Task: estimate the RPBE//r²SCAN+rVV10 result for the etch step (*N)3Si(NH2) + HF(g) + NH3(g) → (*N)3SiF + NH3(g) + NH3(g) (HF replacing NH2, with NH3 as the proton's relay) on β-Si3N4(10-10) surface with 4.5 NH2 groups and 4.5 NH groups per nm² (lateral cell size: 1.32 nm²) (remark: not checked against measurements; a proton is already shared or passed in the adsorbed state).
Answer: co-adsorption energy of both molecules before reaction (negative if bound) -0.66 eV